Relaxed structures from a DFT study of interstitial Ag in B4C (Cm)

They can include metastable forms and reference structures, such as a clean host or a free molecule. Learned potentials proposed many of the starting structures, and made any amorphous part.

A periodic cell (1 Ag, 96 B and 24 C atoms, charge -2, net moment 1 μB), relaxed in r2SCAN with forces of up to 0.17 eV/Å left:
121
Lattice="-4.8622 0 8.8409 -8.7521 -5.594 -0.0004 8.7521 -5.594 0.0004" pbc="T T T"
C -2.648 -8.387 0.008
B 4.384 -8.371 0.037
C -7.017 -5.599 0.024
C -2.636 -2.787 0.007
B 4.362 -2.791 0.011
B -8.756 -5.6 0.05
B -0.347 -5.58 0.147
B 0.755 -4.143 0.501
B 0.861 -1.429 0.548
B 0.865 -9.799 0.569
B 0.776 -7.158 0.64
B -3.539 -6.961 0.582
B 5.242 -6.944 0.564
B -3.506 -4.219 0.579
B 5.26 -4.213 0.559
B -1.989 -9.287 1.393
B -2.026 -7.506 1.409
B 2.339 -6.667 1.387
B -6.379 -6.505 1.38
B 2.46 -4.782 1.363
B -6.369 -4.704 1.384
B -1.999 -3.669 1.411
B -2 -1.883 1.378
B -0.57 -10.289 1.493
B -4.964 -7.502 1.477
B 3.813 -7.517 1.514
B -0.637 -6.545 1.52
B -0.6 -4.67 1.528
B -4.934 -3.707 1.487
B 3.825 -3.714 1.522
B -0.572 -0.903 1.483
B -3.41 -9.807 2.315
B 0.917 -7.074 2.341
B -3.445 -6.972 2.319
B 5.326 -6.95 2.316
B -7.802 -4.195 2.318
B -3.422 -4.202 2.314
B 0.972 -4.19 2.251
B 0.947 -1.429 2.304
B -2.555 -8.386 2.842
B -6.928 -5.604 2.827
B 1.827 -5.65 2.764
B -2.55 -2.767 2.831
B -4.335 -8.394 2.943
B 0.04 -5.619 2.922
B -8.725 -5.595 2.962
B -4.326 -2.795 2.956
C -3.279 -5.579 3.118
C 5.476 -5.579 3.146
C 1.108 -2.824 3.101
C 1.093 -8.446 3.169
B 4.11 -5.584 3.544
B -0.237 -2.763 3.538
B -0.249 -8.395 3.602
B -4.619 -5.59 3.604
C -1.587 -8.385 4.109
C -5.961 -5.592 4.109
C 2.778 -5.605 4.069
C -1.56 -2.727 4.077
C -5.076 -8.416 4.397
B -2.359 -5.556 4.399
C -0.624 -5.579 4.384
C -5.046 -2.784 4.429
B 1.956 -2.812 4.417
B -11.171 -5.565 4.478
C -9.44 -5.558 4.457
B -6.774 -2.798 4.452
B 2.84 -4.246 4.937
B -1.464 -4.112 4.892
B -1.551 -9.714 5.016
B -5.943 -6.966 4.951
B -1.476 -7.023 4.958
B 2.853 -6.948 4.956
B -5.903 -4.222 4.976
B -1.538 -1.396 4.996
B -4.414 -7.541 5.695
B -2.92 -6.534 5.684
B 0.046 -4.686 5.696
B -4.414 -9.308 5.786
B -7.402 -7.502 5.843
B -8.8 -6.455 5.818
B 0.021 -6.489 5.763
B -8.799 -4.641 5.844
B -2.876 -4.618 5.803
B -4.375 -3.669 5.794
B 1.415 -3.713 5.828
B -4.392 -1.878 5.793
B -2.991 -10.258 5.903
B 1.421 -7.466 5.858
B -7.362 -3.667 5.883
B -2.98 -0.881 5.901
B -1.302 -4.035 6.594
B -5.939 -6.999 6.677
B -1.408 -6.963 6.724
B 2.918 -6.961 6.711
B -5.868 -4.176 6.701
B 2.895 -4.234 6.697
B -1.527 -9.685 6.798
B -10.229 -6.979 6.754
B -4.991 -8.44 7.235
B -0.452 -5.545 7.166
B -6.793 -8.404 7.329
B -9.357 -5.547 7.273
B -6.762 -2.775 7.342
B -4.941 -2.772 7.252
B -11.157 -5.568 7.374
C -5.926 -5.565 7.433
B -2.081 -5.31 7.362
Ag -3.867 -6.184 7.489
C 3.047 -5.593 7.539
C -1.357 -2.739 7.515
C -1.448 -8.292 7.635
B 1.728 -5.594 8.055
B -7.071 -5.608 8.235
B -2.656 -3.198 8.181
B -2.738 -7.983 8.426
C 0.391 -5.577 8.543
C -4.127 -8.495 8.579
C -8.458 -5.589 8.601
C -4.067 -2.735 8.563
C -2.625 -4.662 8.664

A periodic cell (1 Ag, 96 B and 24 C atoms, net moment 1 μB), relaxed in r2SCAN with forces of up to 0.19 eV/Å left:
121
Lattice="-4.8622 0 8.8409 -8.7521 -5.594 -0.0004 8.7521 -5.594 0.0004" pbc="T T T"
B -4.374 -8.375 0.031
B -0.022 -5.592 0.036
B -4.383 -2.807 0.026
B 0.879 -9.761 0.509
B 0.867 -7.034 0.517
B 5.232 -6.953 0.541
B 5.244 -4.233 0.536
B 0.881 -4.136 0.48
B 0.915 -1.481 0.469
B -3.508 -6.956 0.556
B -3.521 -4.234 0.552
B -1.992 -9.3 1.347
B -6.368 -6.508 1.331
B 2.373 -6.496 1.348
B -6.373 -4.705 1.336
B 2.38 -4.692 1.332
B -2.004 -3.698 1.35
B -2.002 -1.899 1.344
B -0.566 -10.291 1.42
B -1.992 -7.495 1.357
B 3.793 -7.482 1.444
B -0.573 -6.499 1.443
B -0.569 -4.671 1.429
B 3.802 -3.707 1.439
B -0.557 -0.93 1.409
B -4.949 -7.487 1.452
B -4.959 -3.705 1.458
B 0.946 -4.162 2.244
B 0.95 -1.437 2.243
B 0.947 -9.77 2.257
B -3.433 -6.977 2.295
B 0.937 -7.013 2.263
B 5.312 -6.966 2.283
B -3.434 -4.216 2.295
B 5.32 -4.227 2.278
B -2.555 -8.403 2.796
B -6.949 -5.603 2.767
B 1.806 -5.584 2.771
B -2.562 -2.792 2.8
B -4.356 -8.411 2.909
B -8.733 -5.606 2.888
B 0.028 -5.579 2.891
B -4.366 -2.782 2.915
C 1.081 -8.387 3.069
C -3.289 -5.595 3.124
C 5.44 -5.597 3.111
C 1.084 -2.804 3.08
B -0.254 -8.426 3.546
B -4.663 -5.589 3.502
B -0.259 -2.785 3.547
B 4.089 -5.591 3.566
C -1.581 -8.443 4.054
C -5.999 -5.589 4.059
C 2.741 -5.585 4.057
C -1.589 -2.781 4.061
C -5.099 -8.425 4.384
B 1.903 -8.364 4.406
B -2.374 -5.666 4.413
C -9.458 -5.602 4.39
C -0.695 -5.594 4.373
C -5.124 -2.752 4.386
B 1.926 -2.819 4.408
B -2.438 -0.013 4.426
B -1.565 -9.766 4.945
B -1.44 -7.08 4.901
B -5.973 -6.986 4.923
B 2.771 -6.915 4.938
B 2.794 -4.257 4.938
B -6.004 -4.192 4.921
B -1.522 -4.152 4.935
B -1.557 -1.441 4.944
B -4.394 -7.679 5.713
B -2.842 -6.858 5.743
B -0.018 -4.713 5.747
B -4.465 -3.459 5.736
B -4.46 -9.389 5.78
B -7.4 -7.498 5.844
B 1.349 -7.456 5.841
B -8.81 -6.496 5.757
B -0.027 -6.496 5.764
B -8.818 -4.699 5.759
B -7.425 -3.678 5.844
B 1.369 -3.725 5.844
B -4.499 -1.77 5.792
B -3.002 -10.298 5.859
B -3.009 -0.9 5.871
B -2.877 -4.08 5.998
Ag -4.293 -5.538 6.14
B -1.493 -9.77 6.698
B -1.451 -7.056 6.698
B -5.936 -7.025 6.718
B 2.821 -6.926 6.704
B 2.854 -4.241 6.697
B -5.967 -4.142 6.721
B -1.362 -4.107 6.734
B -1.474 -1.444 6.7
B -5.013 -8.433 7.213
B -9.384 -5.6 7.212
B -0.586 -5.599 7.206
B -5.064 -2.729 7.243
B -6.812 -8.419 7.333
B -11.16 -5.605 7.324
B -6.838 -2.755 7.336
B -2.34 -5.599 7.357
C -1.33 -8.411 7.544
C 2.997 -5.58 7.54
B -2.713 -3.006 7.542
C -5.835 -5.595 7.6
C -1.252 -2.767 7.554
B -2.694 -8.38 7.961
B 1.668 -5.592 8.032
B -7.166 -5.59 8.057
C -3.974 -2.812 8.405
C -4.037 -8.395 8.481
C -8.491 -5.593 8.538
C 0.33 -5.598 8.52
C -7.508 -8.396 8.836
C -11.875 -5.609 8.803
C -3.111 -5.602 8.827
C -7.534 -2.787 8.83
B -4.848 -0.019 8.832

The host's own cell (12 B and 3 C atoms), relaxed in HSE06 with the lattice held:
15
Lattice="-2.4311 0 4.4205 -4.3761 -2.797 -0.0002 4.3761 -2.797 0.0002" pbc="T T T"
B 0.873 -4.159 0.523
B 0.873 -1.435 0.523
B -1.997 -3.696 1.343
B -1.997 -1.898 1.343
B -0.57 -4.686 1.432
B -0.57 -0.908 1.432
B 0.945 -4.172 2.272
B 0.945 -1.422 2.272
B -2.556 -2.797 2.789
B -4.353 -2.797 2.904
C 1.076 -2.797 3.097
B -0.269 -2.797 3.573
C -1.609 -2.797 4.082
C -5.078 -2.797 4.399
B -2.431 0 4.42

A periodic cell (1 Ag, 96 B and 24 C atoms, charge +1), relaxed in HSE06 with forces of up to 0.15 eV/Å left:
121
Lattice="-4.8622 0 8.8409 -8.7521 -5.594 -0.0004 8.7521 -5.594 0.0004" pbc="T T T"
B 0.863 -9.726 0.507
B 0.863 -7.055 0.507
B 5.255 -6.956 0.514
B -3.403 -6.937 0.467
B 5.354 -4.25 0.464
B -3.497 -4.231 0.514
B 0.84 -4.197 0.492
B 0.841 -1.395 0.493
B -1.946 -9.277 1.323
B -1.947 -7.506 1.321
B -6.318 -6.304 1.283
B 2.442 -4.892 1.276
B -6.39 -4.607 1.346
B 3.977 -3.956 1.347
B -2.002 -3.698 1.339
B -2 -1.898 1.337
B -0.559 -10.252 1.413
B 3.814 -7.496 1.422
B -4.779 -7.233 1.352
B 2.36 -6.586 1.351
B -0.56 -6.524 1.415
B -0.59 -4.706 1.416
B -4.939 -3.689 1.425
B -0.591 -0.882 1.419
Ag 2.396 -2.801 1.738
B 0.927 -9.735 2.266
B 0.925 -7.044 2.266
B 5.32 -6.965 2.264
B -7.906 -6.942 2.312
B -3.361 -6.943 2.26
B -3.433 -4.221 2.264
B 0.842 -4.241 2.315
B 5.393 -4.244 2.259
B -2.516 -8.39 2.774
B 1.803 -5.637 2.782
B -6.949 -5.548 2.782
B -2.579 -2.795 2.783
B -4.271 -8.39 2.889
B -8.751 -5.55 2.904
B 0.001 -5.634 2.904
B -4.356 -2.795 2.892
C 1.069 -8.39 3.104
C -3.274 -5.587 3.101
C 5.478 -5.599 3.103
C 0.952 -2.794 3.213
B -0.265 -8.392 3.595
B -4.632 -5.589 3.55
B 4.12 -5.597 3.552
B -0.381 -2.795 3.652
C -1.606 -8.391 4.085
C -5.98 -5.588 4.055
C 2.771 -5.597 4.055
C -1.709 -2.796 4.113
C -5.062 -8.39 4.378
B -11.177 -5.596 4.427
C -9.462 -5.582 4.394
B -2.425 -5.592 4.426
C -0.711 -5.605 4.394
B -6.801 -2.796 4.412
C -5.077 -2.797 4.381
B -6.829 -8.39 4.463
B -1.563 -9.75 4.944
B -5.929 -6.952 4.925
B -1.563 -7.032 4.943
B 2.824 -6.956 4.929
B -5.93 -4.231 4.928
B 2.821 -4.235 4.924
B -1.573 -4.162 4.956
B -1.572 -1.431 4.956
B -4.421 -9.292 5.74
B -4.418 -7.495 5.739
B -8.805 -4.696 5.75
B -4.428 -3.699 5.748
B -4.426 -1.9 5.747
B -2.998 -10.273 5.847
B 1.378 -7.477 5.842
B -8.805 -6.497 5.757
B -3 -6.505 5.848
B -0.054 -6.496 5.752
B -0.051 -4.695 5.755
B -7.376 -3.704 5.844
B -7.368 -7.475 5.863
B -3.004 -4.69 5.86
B 1.382 -3.706 5.865
B -3.006 -0.898 5.863
B -1.481 -9.759 6.687
B -5.844 -6.967 6.67
B -1.483 -7.021 6.685
B 2.899 -6.965 6.676
B -5.857 -4.221 6.675
B -1.483 -4.178 6.697
B 2.906 -4.218 6.669
B -1.484 -1.415 6.697
B -4.972 -8.39 7.181
B -9.358 -5.587 7.203
B -0.606 -5.599 7.203
B -4.996 -2.797 7.188
B -6.743 -8.389 7.31
B -11.157 -5.575 7.319
B -2.405 -5.611 7.319
B -6.781 -2.795 7.317
C -1.343 -8.39 7.512
C -5.703 -5.601 7.49
C 3.051 -5.583 7.49
C -1.327 -2.796 7.521
B -7.053 -5.559 7.93
B 1.701 -5.63 7.928
B -2.704 -2.796 7.896
B -2.693 -8.389 7.971
C -4.038 -8.389 8.472
C -8.379 -5.566 8.465
C 0.375 -5.62 8.463
C -4.039 -2.794 8.468
B -4.869 -11.163 8.822
B -9.164 -8.392 8.817
C -7.45 -8.39 8.785
C -11.897 -5.56 8.798
B -4.869 -5.618 8.822
C -3.145 -5.627 8.797
B -9.229 -2.798 8.831
C -7.505 -2.797 8.813

A periodic cell (1 Ag, 96 B and 24 C atoms, net moment 1 μB), relaxed in HSE06 with forces of up to 0.18 eV/Å left:
121
Lattice="-4.8622 0 8.8409 -8.7521 -5.594 -0.0004 8.7521 -5.594 0.0004" pbc="T T T"
B 4.37 -8.379 0.008
B 0.848 -9.73 0.517
B 0.827 -7.069 0.517
B -3.391 -6.91 0.478
B 5.249 -6.95 0.524
B -3.51 -4.218 0.524
B 0.807 -4.199 0.502
B 5.287 -4.24 0.517
B 0.836 -1.404 0.504
B -1.965 -9.272 1.326
B -1.973 -7.493 1.336
B -4.791 -7.137 1.325
B -6.346 -6.311 1.293
B 2.339 -4.936 1.317
B -2.015 -3.694 1.339
B -2.006 -1.898 1.334
B -0.575 -10.256 1.422
B 3.8 -7.486 1.449
B 2.304 -6.624 1.373
B -0.597 -6.524 1.423
B -0.615 -4.707 1.421
B -6.406 -4.603 1.356
B -4.947 -3.682 1.443
B -0.593 -0.888 1.427
B 3.927 -4.302 1.583
Ag 2.507 -2.854 1.724
B -3.305 -9.878 2.311
B 0.91 -9.742 2.277
B 0.874 -7.057 2.282
B -3.396 -6.927 2.273
B 5.333 -6.944 2.281
B -3.438 -4.212 2.276
B 0.841 -4.245 2.303
B 0.871 -1.363 2.298
B -2.53 -8.386 2.783
B 1.743 -5.661 2.822
B -6.958 -5.55 2.791
B -2.577 -2.788 2.792
B -4.285 -8.386 2.934
B -8.756 -5.564 2.915
B -0.029 -5.635 2.917
B -4.352 -2.783 2.906
C 1.056 -8.402 3.119
C -3.27 -5.573 3.12
C 5.55 -5.618 3.136
B 4.088 -5.388 3.119
C 0.975 -2.793 3.178
B -4.638 -5.606 3.532
B -0.275 -8.394 3.611
B -0.358 -2.799 3.635
C 2.829 -5.584 3.988
C -1.616 -8.388 4.098
C -5.981 -5.589 4.059
C -1.684 -2.795 4.118
C -5.059 -8.383 4.407
B 1.96 -8.376 4.415
C -9.459 -5.589 4.418
B -2.436 -5.587 4.447
C -0.729 -5.604 4.412
C -5.071 -2.786 4.386
B 1.926 -2.799 4.456
B -2.431 -0.019 4.455
B -5.938 -6.953 4.935
B 2.86 -6.916 4.893
B 2.826 -4.254 4.899
B -5.929 -4.225 4.93
B -1.566 -9.753 4.956
B -1.574 -7.031 4.959
B -1.577 -4.159 4.971
B -1.563 -1.433 4.977
B -4.423 -1.893 5.749
B -4.432 -9.297 5.752
B -4.434 -7.497 5.764
B 1.39 -7.459 5.831
B -8.804 -6.493 5.777
B -0.06 -6.495 5.765
B -8.803 -4.69 5.763
B -0.059 -4.699 5.766
B -7.374 -3.691 5.845
B -4.433 -3.693 5.757
B -3.004 -10.275 5.859
B -7.377 -7.481 5.861
B -3.013 -6.5 5.868
B -3.01 -4.683 5.876
B 1.376 -3.715 5.85
B -3.005 -0.9 5.879
B -1.487 -9.757 6.698
B -5.867 -6.972 6.682
B -1.494 -7.018 6.701
B 2.899 -6.955 6.666
B -5.862 -4.216 6.676
B -1.486 -4.173 6.714
B 2.89 -4.227 6.663
B -1.486 -1.411 6.715
B -4.999 -8.4 7.191
B -9.361 -5.58 7.216
B -0.615 -5.597 7.218
B -5.002 -2.79 7.189
B -6.777 -8.404 7.312
B -11.162 -5.573 7.331
B -2.418 -5.608 7.338
B -6.786 -2.786 7.312
C -1.364 -8.386 7.53
C -5.723 -5.598 7.49
C 3.033 -5.586 7.5
C -1.338 -2.792 7.542
B -2.715 -2.799 7.918
B -2.716 -8.392 7.985
B -7.062 -5.559 7.965
B 1.688 -5.604 7.966
C -4.065 -8.399 8.478
C 0.357 -5.608 8.481
C -8.392 -5.542 8.476
C -4.051 -2.799 8.481
B -4.88 -11.168 8.83
C -7.507 -8.392 8.794
B -9.181 -8.327 8.835
C -11.909 -5.559 8.807
B -4.9 -5.624 8.829
C -3.179 -5.641 8.81
C -7.516 -2.788 8.813

A periodic cell (1 Ag, 96 B and 24 C atoms, charge -1), relaxed in HSE06 with forces of up to 0.15 eV/Å left:
121
Lattice="-4.8622 0 8.8409 -8.7521 -5.594 -0.0004 8.7521 -5.594 0.0004" pbc="T T T"
B 0.027 -5.621 0.019
B 4.372 -2.801 0.01
B 5.297 -6.954 0.439
B 0.885 -9.752 0.526
B -3.512 -6.955 0.533
B 0.9 -7.045 0.544
B -3.499 -4.247 0.492
B 0.888 -4.172 0.517
B 5.234 -4.24 0.543
B 0.895 -1.433 0.505
B -1.952 -1.901 1.245
B 3.858 -7.455 1.297
B -6.36 -6.49 1.334
B -6.362 -4.695 1.337
B 2.392 -4.706 1.345
B -1.977 -3.723 1.284
B -0.567 -10.282 1.428
B -2.021 -9.313 1.366
B -4.946 -7.483 1.438
B -2.006 -7.501 1.358
B -0.555 -6.52 1.449
B 2.408 -6.493 1.352
B -0.552 -4.702 1.418
B -4.934 -3.692 1.374
B 3.798 -3.704 1.444
B -0.544 -0.911 1.399
B 5.41 -6.933 2.148
B -3.417 -4.218 2.23
B 0.963 -1.423 2.246
B 0.954 -9.767 2.272
B -3.453 -6.962 2.295
B 0.966 -7.027 2.289
B 5.266 -4.263 2.315
B 0.961 -4.182 2.26
B -2.47 -2.776 2.651
B -4.346 -2.704 2.691
B -2.572 -8.407 2.795
B -6.938 -5.607 2.786
B 1.824 -5.58 2.825
B -4.362 -8.399 2.921
B -8.728 -5.598 2.884
B 0.036 -5.607 2.897
C 1.093 -8.403 3.111
C 5.306 -5.662 3.101
C -3.358 -5.576 3.129
C 1.178 -2.796 3.061
B -0.153 -2.792 3.498
B -0.244 -8.405 3.593
B 3.91 -6.134 3.644
B -4.692 -5.462 3.735
C -5.144 -2.074 3.939
C -1.467 -2.776 4.011
C -1.599 -8.407 4.066
C -6.059 -5.665 4.092
C 2.672 -5.459 4.151
B -6.799 -8.372 4.441
C -5.071 -8.389 4.42
C -9.474 -5.596 4.369
B -2.419 -5.634 4.422
C -0.693 -5.621 4.388
B 6.25 -5.608 4.387
B -6.642 -2.793 4.365
Ag -3.417 -3.041 4.691
B -1.574 -9.773 4.91
B -1.544 -7.06 4.934
B -1.473 -4.208 4.932
B -1.519 -1.401 4.919
B -5.935 -6.975 4.96
B 2.701 -6.792 4.99
B -5.953 -4.36 5.032
B 2.81 -4.174 4.951
B -8.813 -4.695 5.716
B -3.001 -10.262 5.839
B -4.434 -9.292 5.771
B -4.426 -7.507 5.775
B 1.362 -7.516 5.845
B -8.798 -6.489 5.761
B -0.044 -6.53 5.758
B -0.022 -4.718 5.77
B -7.374 -3.732 5.814
B -7.376 -7.478 5.874
B -2.975 -6.556 5.859
B 1.377 -3.685 5.875
B -4.511 -1.71 5.86
B -3.01 -0.842 5.904
B -2.993 -4.822 5.968
B -4.561 -4.074 6.002
B -1.476 -9.77 6.657
B -5.861 -6.988 6.712
B -1.462 -7.045 6.683
B 2.831 -6.97 6.722
B -1.456 -4.204 6.704
B 2.89 -4.214 6.701
B -1.477 -1.418 6.683
B -6 -4.287 6.778
B -4.985 -8.398 7.224
B -9.353 -5.589 7.19
B -0.581 -5.618 7.202
B -5.011 -2.844 7.202
B -6.786 -8.395 7.345
B -11.135 -5.572 7.322
B -6.802 -2.821 7.318
B -2.356 -5.642 7.36
C -1.341 -8.415 7.481
C 3.03 -5.581 7.54
C -1.358 -2.807 7.511
C -5.737 -5.675 7.589
B -2.683 -8.405 7.976
B -7.077 -5.589 8.018
B 1.692 -5.566 7.992
B -2.706 -2.807 7.993
C -4.017 -8.393 8.504
C -8.43 -5.604 8.487
C 0.353 -5.575 8.476
C -4.045 -2.804 8.496
C -7.516 -8.396 8.835
B -13.59 -5.591 8.834
C -11.866 -5.586 8.81
C -3.109 -5.613 8.832
B -9.209 -2.804 8.776
C -7.506 -2.812 8.762

A periodic cell (1 Ag, 96 B and 24 C atoms, charge -2, net moment 1 μB), relaxed in HSE06 with forces of up to 0.20 eV/Å left:
121
Lattice="-4.8622 0 8.8409 -8.7521 -5.594 -0.0004 8.7521 -5.594 0.0004" pbc="T T T"
B -4.404 -8.379 0.029
B -0.033 -5.604 0.014
C -2.719 -2.835 0.036
B 4.343 -8.372 0.074
B 0.913 -9.755 0.496
B -3.513 -6.956 0.541
B 0.853 -7.026 0.531
B 0.834 -4.165 0.532
B 0.916 -1.474 0.505
B 5.128 -6.909 0.609
B 5.139 -4.262 0.576
B -3.541 -4.223 0.583
B -6.35 -6.505 1.349
B -0.549 -10.301 1.363
B -2.043 -9.326 1.353
B -2.021 -7.513 1.354
B -0.601 -6.507 1.444
B 2.346 -6.489 1.377
B -6.361 -4.696 1.361
B 2.343 -4.684 1.371
B -2.044 -3.683 1.396
B -2.051 -1.878 1.374
B -0.543 -0.927 1.387
B -4.943 -7.468 1.456
B 3.751 -7.489 1.509
B -0.615 -4.689 1.45
B -4.973 -3.703 1.482
B 3.759 -3.678 1.48
B 0.933 -9.785 2.23
B 0.95 -1.438 2.248
B -3.44 -6.967 2.289
B 0.915 -7.016 2.275
B -3.472 -4.206 2.324
B 0.903 -4.18 2.287
B 5.257 -6.922 2.383
B 5.252 -4.25 2.353
B -2.585 -8.402 2.804
B -6.936 -5.61 2.762
B 1.82 -5.593 2.818
B -2.605 -2.767 2.841
B -4.372 -8.378 2.916
B -8.709 -5.596 2.856
B -0.006 -5.595 2.924
C 1.008 -8.43 3.044
B -4.426 -2.807 2.954
C -3.333 -5.593 3.122
C 1.039 -2.794 3.1
C 5.354 -5.566 3.259
B -0.318 -8.349 3.535
B -4.684 -5.612 3.583
B -0.301 -2.769 3.599
C -1.626 -8.316 4.085
C 2.67 -5.655 4.134
C -6.034 -5.63 4.067
C -1.636 -2.752 4.122
B 4.19 -5.772 4.299
B -2.291 -11.084 4.394
B 1.791 -8.466 4.41
C -5.095 -8.365 4.381
C -9.386 -5.55 4.366
B -2.47 -5.563 4.441
C -0.744 -5.57 4.429
C -5.246 -2.904 4.387
B 1.929 -2.809 4.415
B -1.442 -9.665 4.95
B -5.964 -6.97 4.935
B -6.018 -4.291 4.927
B 2.785 -4.25 4.926
B -1.623 -6.989 4.967
B 2.467 -7 4.956
B -1.592 -4.126 4.975
B -1.518 -1.365 4.968
B -4.39 -9.219 5.722
B -4.465 -7.451 5.745
B -8.755 -4.725 5.746
B -4.838 -2.08 5.72
B -8.759 -6.492 5.78
B -0.148 -6.503 5.806
B -0.078 -4.689 5.803
B -4.538 -3.763 5.773
C -4.212 -0.73 5.755
B -2.823 -10.08 5.861
B 1.166 -7.614 5.873
B -7.375 -7.502 5.86
B -3.06 -6.463 5.861
B -3.06 -4.66 5.86
B -7.428 -3.793 5.851
B 1.375 -3.71 5.862
B -2.753 -0.615 5.915
B -5.806 -9.783 6.623
B -1.359 -9.67 6.704
B 2.611 -7.142 6.693
B -10.18 -6.954 6.719
B -5.883 -6.988 6.693
B -1.564 -6.978 6.719
B -5.95 -4.296 6.705
B -1.535 -4.136 6.71
B 3.613 -5.73 6.991
B -4.982 -8.376 7.183
B -9.275 -5.548 7.227
B -5.142 -2.88 7.213
B -6.776 -8.423 7.325
B -2.48 -5.564 7.334
B -0.698 -5.572 7.262
B -10.99 -5.476 7.369
B -6.925 -2.9 7.362
C -5.75 -5.647 7.529
C -1.39 -2.749 7.543
C -1.328 -8.337 7.56
B -2.691 -8.378 7.977
B -7.074 -5.59 8.026
B -2.755 -2.794 7.965
Ag 1.987 -5.597 8.283
C -4.03 -8.377 8.486
C -4.099 -2.828 8.459
C -8.395 -5.573 8.561
C 0.003 -5.593 8.639
B -13.401 -5.637 8.695
C -7.536 -8.389 8.831
C -11.765 -5.564 8.829
C -3.175 -5.584 8.837

A periodic cell (1 Ag, 96 B and 24 C atoms, charge -3), relaxed in HSE06 with forces of up to 0.21 eV/Å left:
121
Lattice="-4.8622 0 8.8409 -8.7521 -5.594 -0.0004 8.7521 -5.594 0.0004" pbc="T T T"
B -4.393 -8.386 0.041
C -2.657 -8.374 0.002
B -0.032 -5.604 0.017
C -2.701 -2.844 0.045
B 4.357 -8.364 0.083
B 0.906 -9.763 0.49
B -3.507 -6.956 0.545
B 0.854 -7.025 0.534
B 0.835 -4.166 0.534
B 0.91 -1.467 0.5
B 5.107 -6.878 0.617
B 5.11 -4.295 0.587
B -3.534 -4.223 0.585
B -0.568 -10.304 1.342
B -2.049 -9.314 1.341
B -2.021 -7.497 1.369
B -6.353 -6.503 1.353
B 2.352 -6.492 1.378
B -6.365 -4.697 1.362
B 2.347 -4.681 1.373
B -2.042 -3.695 1.409
B -2.053 -1.89 1.363
B -0.56 -0.924 1.368
B -4.943 -7.462 1.466
B 3.75 -7.506 1.518
B -0.6 -6.503 1.451
B -0.613 -4.692 1.456
B -4.971 -3.709 1.488
B 3.754 -3.657 1.492
B 0.923 -9.787 2.222
B 0.941 -1.435 2.241
B -3.439 -6.96 2.293
B 0.917 -7.015 2.276
B -3.471 -4.212 2.327
B 0.905 -4.181 2.288
B 5.259 -6.926 2.381
B 5.253 -4.245 2.352
B -2.58 -8.4 2.801
B -8.717 -5.596 2.845
B -6.944 -5.61 2.761
B 1.826 -5.594 2.817
B -2.6 -2.768 2.837
B -4.373 -8.372 2.917
B -0.004 -5.594 2.926
C 1.004 -8.432 3.042
B -4.424 -2.816 2.953
C -3.331 -5.594 3.128
C 1.037 -2.792 3.1
C 5.355 -5.565 3.262
B -0.323 -8.348 3.531
B -4.687 -5.611 3.571
B -0.302 -2.768 3.596
C -1.626 -8.315 4.091
C 2.675 -5.656 4.133
C -6.036 -5.631 4.064
C -1.634 -2.752 4.126
B 4.196 -5.776 4.3
B -2.288 -11.085 4.394
B 1.79 -8.468 4.409
C -5.094 -8.363 4.38
B -2.471 -5.563 4.444
C -0.749 -5.568 4.429
C -9.385 -5.549 4.364
C -5.244 -2.912 4.383
B 1.93 -2.809 4.416
B -5.963 -6.97 4.934
B -6.02 -4.294 4.925
B 2.789 -4.25 4.926
B -1.44 -9.665 4.952
B -1.62 -6.988 4.973
B 2.475 -7.006 4.952
B -1.589 -4.128 4.979
B -1.511 -1.364 4.969
B -4.387 -9.222 5.722
B -4.464 -7.453 5.744
B -8.752 -4.724 5.746
B -4.83 -2.083 5.711
B -8.754 -6.491 5.781
B -0.147 -6.497 5.812
B -0.08 -4.696 5.806
B -4.538 -3.765 5.768
C -4.2 -0.736 5.753
B -2.819 -10.081 5.863
B 1.172 -7.612 5.874
B -7.371 -7.503 5.862
B -3.062 -6.463 5.863
B -3.062 -4.662 5.86
B -7.425 -3.79 5.852
B 1.377 -3.711 5.864
B -2.745 -0.617 5.915
B -5.794 -9.792 6.62
B -1.356 -9.67 6.707
B 2.63 -7.137 6.683
B -10.175 -6.954 6.722
B -5.879 -6.988 6.694
B -1.565 -6.973 6.726
B -5.947 -4.295 6.705
B -1.535 -4.141 6.717
B 3.639 -5.737 7.009
B -4.979 -8.377 7.182
B -9.272 -5.547 7.229
B -5.136 -2.879 7.208
B -6.769 -8.421 7.332
B -2.488 -5.562 7.33
B -0.705 -5.572 7.295
B -10.988 -5.477 7.372
B -6.915 -2.899 7.365
C -5.749 -5.646 7.529
C -1.383 -2.746 7.548
C -1.322 -8.338 7.565
B -2.683 -8.376 7.984
B -7.073 -5.59 8.03
B -2.747 -2.795 7.972
Ag 1.889 -5.578 8.109
C -4.026 -8.375 8.485
C -4.094 -2.83 8.458
C -8.395 -5.573 8.562
B -13.417 -5.64 8.672
C -0.051 -5.592 8.683
C -11.766 -5.566 8.834
C -3.177 -5.584 8.836
